Calculated properties

Li2O (#136), (001) surface, thickness t = 18.4 Å by DFT (PBEsol) → EA 1.78 eV
IrCuS2 (#166), (11-20) surface, thickness t = 10.7 Å by HSE12s → EA 4.62 eV
BiCaO2Cl (#11), (010) surface, thickness t = 6.1 Å by vdW-DF3-opt1 → EA 2.39 eV
ordered BaS0.2Se0.8 (#71), (100) surface, thickness t = 6.9 Å by DFT (PBEsol) → EA 2.46 eV
PbIn2HgCl4 (#12), (010) surface, thickness t = 8.7 Å by hybrid DFT (HSE06) → EA 2.83 eV
IrRb4O4 (#12), (010) surface, thickness t = 9.7 Å by HSE03 → EA 2.55 eV
CdTe (#61), (100) surface, thickness t = 7.8 Å by r2SCAN+rVV10 → EA 4.30 eV; vs experiment: CdTe (zinc blende, F-43m): electron affinity = 4.3 eV
CdO, (110)-oriented slab, slab thickness of about 11 Å by DFT (r2SCAN) → EA 4.48 eV
BeRbI3 (#12), (001) surface, thickness t = 12.0 Å by hybrid DFT (HSE06) → EA 1.46 eV
Sb6SeTe8, V_{Te}⁰ (site 2 of 4) in a sheet, calculated in a cell of 30 atoms by hybrid DFT (HSE06) → EA 4.18 eV
CuAuRb2Te2 (#12), (100) surface, thickness t = 8.0 Å by DFT (PBEsol) → EA 2.23 eV
HgCd2Te3, (010)-oriented slab, ~14 Å thick ({110} of the parent cubic lattice), outermost Te replaced by S by DFT (LDA) → EA 5.02 eV
WYN3 (#12), (010) surface, thickness t = 7.1 Å by DFT (r2SCAN) → EA 3.57 eV
At, two-dimensional (2D) nanosheet by DFT (LDA) → EA 5.64 eV
TaS2H (#160), two-dimensional (2D) nanosheet, 2-layer by HSE12 → EA 3.76 eV
ZnBaSe2 (#84), (101) surface, thickness t = 8.5 Å by DFT (r2SCAN) → EA 2.88 eV
HfLi2Cl6, Se_{Cl} in a sheet, 1-in-24 replacement by HSE12s → EA 5.75 eV
BaH2TeO2F4 (#31), (100) surface, thickness t = 4.1 Å by r2SCAN+D3(BJ)-ATM → EA 1.43 eV
ZnO (#61), (100) surface, thickness t = 8.2 Å by optB88-vdW → EA 4.20 eV; vs experiment: ZnO (P63mc): electron affinity = 4.17 eV (conduction band minimum relative to vacuum)
As (#164), two-dimensional (2D) nanosheet, 1L by HSE06+D3(BJ) → EA 3.59 eV
ZnBeS2 (#8), (11-20) surface, thickness t = 7.2 Å by HSEsol → EA 2.84 eV
Cd2OS (#36), (110) surface, thickness t = 10.5 Å by DFT (r2SCAN) (remark: doubtful: the cells may differ in a second way, such as a distortion that only some of them made, so their differences needn't come from the stated change) → EA 4.81 eV
Ag3BaSb2 (#12), (110) surface, thickness t = 4.4 Å by r2SCAN+SOC → EA 3.15 eV
BaCa2P2 (P-3m1), (10-11) surface, 7.2 Å film by DFT (r2SCAN) → EA 1.39 eV
NaCdPS4 (I-4), (100) surface, 12.8 Å film by DFT (PBEsol) → EA 3.55 eV
Pb2CdS3 (Cmcm), (001) surface, 5.8 Å film by hybrid DFT (HSE06) → EA 2.81 eV
Tl2SrO2 (#166), two-dimensional (2D) nanosheet, 2-layer by vdW-DF3-opt2 → EA 3.30 eV
Cs2PbSbH (P21/m), (010) surface, 13.9 Å film by rMS-RPBEl → EA 2.36 eV
ScKSe2 (#166), (11-20) surface, thickness t = 7.9 Å by HISS → EA 2.23 eV
Ag2HgBr4 (I-42m), (101) surface, 5.4 Å film by DFT (PBEsol) → EA 4.38 eV
Na5HCl4 (#139), (100) surface, thickness t = 3.9 Å by HISS → EA 1.45 eV
TlF3 (#62), (100) surface, thickness t = 8.8 Å by HSEsol → EA 7.01 eV